DFT results

compound & space group & case & theory & MLIP adsorption energy of CO at the MLIP-relaxed geometry, without DFT relaxation [eV] \\
\hline
Rh$_2$As(110) surface & No. 225 & - & learned potential, on a structure that it relaxed and DFT didn't & -1.62 \\
L12 VAl$_3$(111) surface & - & - & learned potential, on a structure that it relaxed and DFT didn't & -1.15 \\
Nb4ZnSi & P4/mcc & (100) surface & learned potential, on a structure that it relaxed and DFT didn't & -2.92 \\
AlZr$_6$N$_4$(001) surface & No. 63 & - & learned potential, on a structure that it relaxed and DFT didn't & -2.84 \\